First-principles data

compound  space group  method  bulk modulus B [GPa]
trigonal Rb₃Ta₂NbO₉  P3̄m1  SevenNet-l3i5 (machine-learned potential)  179